DFT results

Calculations on a Cl atom (in Cl3Zr; bonded to Zr; accepting an H bond from O; Cl-Zr 2.42 Å; one of 2 alike) of the adsorbed product of the step O-H* + ZrCl4 → O-ZrCl3* + HCl on hydroxylated α-Al2O3(0001) surface with 15.3 bridging OH groups per nm² (coverage 0.73 per nm²) with PBEsol ΔSCF on r2SCAN+rVV10 geometries (remark: its lab check passed, but had no case like this; the product may have lower forms) yield a core-level Cl 2p3/2 binding energy (from the vacuum level of the adsorbate-free surface, calibrated to one measured line) of 202.82 eV.